With GGA-PBE, we obtain for orthorhombic Re2Co3B3C2 (Imm2, #44) a formation energy per atom of 0.07 eV per atom.
Calculations on tetragonal CSi9 (I-4m2, #119) with DFT-LDA (remark: doubtful: it includes the strain energy of another functional's geometry) yield a formation energy per atom of 0.17 eV per atom.
With vdW-DF2, we obtain for trigonal HfMoCN (P3m1, #156) (remark: doubtful: it includes the strain energy of another functional's geometry) a formation energy per atom of -0.62 eV per atom.
Calculations on orthorhombic W2MoSi6 (C222, #21) with PET-MAD-S 1.6 (machine-learned potential) yield a formation energy per atom of -0.30 eV per atom.
Calculations on monoclinic YBiH2O4 (Pm, #6) with GGA-PBEsol yield a formation energy per atom of -1.98 eV per atom.
With GGA-PBEsol, we obtain for monoclinic TiZr2TaSe8 (C2/m, #12) (remark: doubtful: it includes the strain energy of another functional's geometry) a formation energy per atom of -1.12 eV per atom.
With GGA-PBEsol, we obtain for cubic BaSrZrNbO6 (F-43m, #216) a formation energy per atom of -3.18 eV per atom.
Calculations on trigonal Al3Sb2As (P3m1, #156) with PET-MAD-S 1.6 (machine-learned potential) yield a formation energy per atom of -0.34 eV per atom.
With GGA-PBE, we obtain for rhombohedral ZrSi6C7 (R3m, #160) a formation energy per atom of -0.16 eV per atom.
With GGA-PBEsol, we obtain for ScNi6C2Te2 (Pm) a formation energy per atom of -0.06 eV per atom.
Calculations on orthorhombic RuRh (Cmmm, #65) with LAK (remark: doubtful: it includes the strain energy of another functional's geometry) yield a formation energy per atom of 0.43 eV per atom.
Calculations on rhombohedral ordered ScIn0.5Ga0.5S3 (R3, #146) with GGA-PBE yield a formation energy per atom of -1.17 eV per atom.
With r²SCAN, we obtain for CsCdIBr2 (P4/mmm) a formation energy per atom of -1.47 eV per atom.
With MACE-MPA-0 (machine-learned potential), we obtain for cubic Hf3TaC4 (Pm-3m, #221) a formation energy per atom of -0.95 eV per atom.
With PW91, we obtain for trigonal AlBiO4 (P3221, #154) (remark: doubtful: it includes the strain energy of another functional's geometry) a formation energy per atom of -1.52 eV per atom.
With revTPSS, we obtain for cubic Sr2HfGeO6 (Fm-3m, #225) (remark: doubtful: it includes the strain energy of another functional's geometry) a formation energy per atom of -2.91 eV per atom.
Calculations on orthorhombic Zr2TaCo2Si3 (Cmc21, #36) with PET-OMat-S (machine-learned potential) yield a formation energy per atom of -0.79 eV per atom.
Calculations on trigonal GeBi2Sb2Te7 (P-3m1, #164) with DFT-LDA (remark: doubtful: it includes the strain energy of another functional's geometry) yield a formation energy per atom of -0.13 eV per atom.
With MACE-MPA-0 (machine-learned potential), we obtain for rhombohedral ordered Sn0.1Ge0.9 (R3m, #160) a formation energy per atom of 0.02 eV per atom.
Calculations on orthorhombic As3InO4Se2 (Amm2, #38) with GGA-PBEsol yield a formation energy per atom of -0.76 eV per atom.
With GGA-PBEsol, we obtain for rhombohedral Ni3Au (R-3m, #166) a formation energy per atom of 0.18 eV per atom.
Calculations on orthorhombic CsGaOSe (Pmm2, #25) with GGA-PBEsol yield a formation energy per atom of -1.09 eV per atom.
With revTPSS, we obtain for rhombohedral VNbCN (R3m, #160) (remark: doubtful: it includes the strain energy of another functional's geometry) a formation energy per atom of -0.84 eV per atom.
With optB88-vdW, we obtain for trigonal ordered AlSe0.25S0.75 (P3m1, #156) (remark: doubtful: it includes the strain energy of another functional's geometry) a formation energy per atom of -1.08 eV per atom.
With WC, we obtain for monoclinic LuYTa2O8 (P2, #3) (remark: doubtful: it includes the strain energy of another functional's geometry) a formation energy per atom of -3.31 eV per atom.
With GGA-PBE, we obtain for YTlO3 (R32) a formation energy per atom of -2.04 eV per atom.
Calculations on tetragonal AuSbF2Br2 (P4mm, #99) with PBE+D3(BJ) yield a formation energy per atom of -1.12 eV per atom.
With PET-MAD-S 1.6 (machine-learned potential), we obtain for orthorhombic Cd3SnSe2Te2 (Pmmm, #47) a formation energy per atom of -0.46 eV per atom.
With DFT-LDA, we obtain for monoclinic Sn4AsF4Cl (Cm, #8) (remark: doubtful: it includes the strain energy of another functional's geometry) a formation energy per atom of -1.48 eV per atom.
With GGA-PBEsol, we obtain for willemite-II Si3N4 (I-43d) a formation energy per atom of -1.14 eV per atom. Experimentally, Si3N4 (β, P63) has a formation enthalpy of -827.8 kJ/mol.
Calculations on hexagonal InPbSi (P63/mmc, #194) with DFT-LDA (remark: doubtful: it includes the strain energy of another functional's geometry) yield a formation energy per atom of 0.35 eV per atom.
With GGA-PBE, we obtain for orthorhombic HfCoNiSi2 (Cmme, #67) (remark: doubtful: it includes the strain energy of another functional's geometry) a formation energy per atom of -0.73 eV per atom.